Calculated properties

SiO2 on the polar planes of SiC (4H polytype), Si vacancy (charge +2; 1.4 Å into the 4H-SiC from the interface at the C face (000-1) of 4H-SiC; nearest its centre are C at 0.5 Å, C at 1.6 Å and C at 1.6 Å) in a stack | PBEsol on HSE06 geometries (remark: atoms' shifts narrowly missed their lab check; one small model of the interface; atoms move off their sites) | defect-induced C 1s BE shift in the initial-state approximation (one atom, 0.5 Å from the defect center): 2.93 eV | defect-induced C 1s XPS binding energy shift in the initial-state approximation for the one atom of the lower-valued of 2 types located 1.6 Å from the center of the defect: 1.97 eV | defect-induced C 1s BE shift without final-state effects (mean of 2 atoms 1.6 Å from the defect center, higher signed value of the 2 site types there): 2.05 eV | defect-induced O 1s BE shift in the initial-state approximation (one atom, 2.6 Å from the defect center): 2.60 eV | defect-induced initial-state Si 2p core-level shift averaged over 2 atoms at 3.0 Å from the defect centre, 3rd highest of the 3 groups at that distance: 1.00 eV | mean defect-induced initial-state ΔEB(Si 2p) over 3 atoms 3.0 Å from the defect's centre (2nd highest of 3 groups there): 1.08 eV
near-interface Si vacancy with added H at Si3N4 on Si(001), 1.2 Å into the Si from interface 1 | r2SCAN (remark: one site in one model; one charge is only metastable; the same calculation in HSE06 missed its lab check) | -2/-3 trap level above the silicon valence band edge: 2.11 eV
breaking of the Si-Ge bond in a cluster model of SiGe, SiH2(GeH3)-GeH3, on reaction with OH⁻ in the aqueous phase, no further explicit waters, etchant at 1 mol/L, associative path | LC-ωPBE-D3(BJ)/SMD//B3LYP-D4 (remark: this method missed its lab check; with so few waters the separated reactants lie too high, so the etchant seems too reactive) | Gibbs free energy of association of the separated reactants into the reactant complex at 25 °C: 17.2 kJ/mol | G(TS1) − G(separated reactants) for Si–O formation at 25 °C: 33.3 kJ/mol | Gibbs free energy of the first intermediate (adduct) relative to the separated reactants at 25 °C: -0.8 kJ/mol | Gibbs energy of the Si–Ge cleavage transition state (TS2) at 25 °C measured from the reactants at infinite separation: 5.7 kJ/mol | G(INT2) − G(separated reactants) at 25 °C (bond broken, new group on the center): -28.2 kJ/mol | Gibbs free energy of TS3 (H transfer) relative to the separated reactants at 25 °C: -10.7 kJ/mol
Rh (fcc) sigma-3 (111)[1-10] symmetric tilt grain boundary containing Ge, one solute atom per 0.75 nm² | PBEsol (remark: the same calculation in r2SCAN missed its lab check) | E_seg at the most favorable segregation site, relative to a substitutional site in bulk Rh (negative if bound): -0.05 eV
HfZrO4 in Pc, Mg on Hf's site next to Ti on Hf's site, polar orthorhombic phase, Hf and Zr in alternate (001) planes, charge 0, atom: O with 1 O at 1.50 Å, 1 Mg at 2.03 Å and 2 Zr at 2.34 to 2.36 Å, 2.0 Å from the defect | r2SCAN ΔSCF (remark: such values missed their lab check) | O 1s core-level shift relative to the same site in the perfect crystal: 2.09 eV | O 1s core-level shift with respect to the site-averaged pristine bulk value: 2.31 eV | initial-state contribution to the O 1s core-level shift relative to the same site in the perfect crystal: 2.05 eV | final-state term of the O 1s CLS (referenced to the equivalent site in the defect-free bulk): 0.04 eV
amorphous Ga-Zn mixed oxide with a molar Ga-to-Zn ratio of 1:1, Ga atom (bonded to 4 O; 2.79 Å from the defect) at an O vacancy (charge +2; the missing O was bonded to 1 Ga and 2 Zn; nearest metals Zn at 2.5 Å, Zn at 2.5 Å, Ga at 2.8 Å, Ga at 3.1 Å and Ga at 3.4 Å) | r2SCAN (remark: such values missed their lab check; a learned potential made the glass; includes a lasting rearrangement of the glass) | nuclear quadrupole coupling constant C_Q of ⁷¹Ga: -19.3 MHz | quadrupolar asymmetry: 0.76
amorphous Ga-Zn mixed oxide with a molar Ga-to-Zn ratio of 5:1, Ga atom (bonded to 5 O; 3.63 Å from the defect) at an O vacancy holding one H (charge -1; as H on metal; the missing O was bonded to 2 Ga and 1 Zn; nearest metals Ga at 1.4 Å, Ga at 1.8 Å, Zn at 2.8 Å, Ga at 3.2 Å and Ga at 3.3 Å) | r2SCAN (remark: not checked against measurements; a learned potential made the glass; metals trap two of the electrons; without the cell's charged background, about 0.2 eV higher per unit of positive charge; with the core hole its sign may differ) | initial-state ΔBE(Ga 1s) vs. the Ga mean in the defect-free film: -0.04 eV | Ga 1s BE shift (initial state only, same atom, defective minus pristine): -0.05 eV
monoclinic hafnium oxide, Nb substitutional on Hf next to a Si substitutional on Hf, in its lowest form at each charge | DD-r2SCAN (remark: not checked against measurements) | defect relaxation volume in charge state -1 at EF = E_VBM: -3.0 Å^3 | relaxation volume for q = -1, EF at the CBM: -4.3 Å^3